DFT results

crystal	symmetry	system	method	remark	result
Cu1 Nb1 Pt1 Rh1(100) surface	I-4m2, No. 119	film thickness 7.8 Å	r2SCAN+D3(BJ)+SOC	-	DOS near EF (about ±0.2 eV) 0.961 states/eV per atom
F1 Mn1 Ra1 Sb1(100) surface	P4/nmm, No. 129	film thickness 4.5 Å	HSE06 hybrid DFT	not the ground state	DOS near EF (about ±0.2 eV) 0.199 states/eV per atom; spin polarization near EF 13.30 %; largest local spin magnetic moment μ_spin 4.064 μB
Co1 Hf1 Si1	P4/nmm, No. 129	-	GGA-PBEsol	-	DOS near EF (about ±0.2 eV) 0.730 states/eV per atom; isotropic shear modulus μ (Hill approximation) 109.8 GPa; E_VRH 275.4 GPa; C11 284.1 GPa; C12 158.5 GPa; C13 111.8 GPa
B2 Mn2 Zr1(100) surface	I4/mmm, No. 139	film thickness 8.4 Å	r2SCAN meta-GGA	-	DOS near EF (about ±0.2 eV) 0.496 states/eV per atom; spin polarization near EF -2.57 %; largest local spin magnetic moment μ_spin 3.610 μB
Ir1 La3(100) surface	Pnma, No. 62	film thickness 11.0 Å	mBEEF	-	DOS near EF (about ±0.2 eV) 1.252 states/eV per atom
Ba1 Ga2 In2(100) surface	I4/mmm, No. 139	film thickness 7.1 Å	MS-B86bl	-	DOS near EF (about ±0.2 eV) 0.634 states/eV per atom
Pd3 Ti4 V1(110) surface	P4/mmm, No. 123	film thickness 10.2 Å	DFT-LDA	-	DOS near EF (about ±0.2 eV) 1.399 states/eV per atom; spin polarization near EF 8.67 %; largest local spin magnetic moment μ_spin 1.463 μB
C1 N4 Sc5(100) surface	I4/m, No. 87	film thickness 10.7 Å	HSE06 hybrid DFT	-	DOS near EF (about ±0.2 eV) 0.245 states/eV per atom
Ge1 Ru1 Si1(001) surface	P4/nmm, No. 129	film thickness 5.4 Å	GGA-PBEsol	-	DOS near EF (about ±0.2 eV) 0.522 states/eV per atom
In2 Sb1 Ti5(100) surface	I4/mmm, No. 139	film thickness 8.3 Å	WC	-	DOS near EF (about ±0.2 eV) 1.120 states/eV per atom
N1 Ti3 Zn2(001) surface	P4₁32, No. 213	film thickness 10.1 Å	HISS	-	DOS near EF (about ±0.2 eV) 0.488 states/eV per atom
Hf3 Ni1 Ru2(110) surface	P4/mmm, No. 123	film thickness 9.0 Å	r2SCAN meta-GGA	-	DOS near EF (about ±0.2 eV) 0.767 states/eV per atom
Mo1 Ta3 W2(110) surface	P4/mmm, No. 123	film thickness 9.1 Å	vdW-DF-cx	-	DOS near EF (about ±0.2 eV) 0.873 states/eV per atom
Al3 Co1 Ru2(101) surface	P4/mmm, No. 123	film thickness 5.6 Å	HISS	doubtful: the cells may be in different spin or electronic states, so their differences needn't come from the stated change	DOS near EF (about ±0.2 eV) 0.447 states/eV per atom
Pt3 V2 Zn1(101) surface	P4/mmm, No. 123	film thickness 10.6 Å	SOGGA	-	DOS near EF (about ±0.2 eV) 0.818 states/eV per atom; spin polarization near EF 6.76 %; largest local spin magnetic moment μ_spin 0.988 μB
Ga4 Y1	Imma, No. 74	-	rMS-RPBEl	doubtful	DOS near EF (about ±0.2 eV) 0.309 states/eV per atom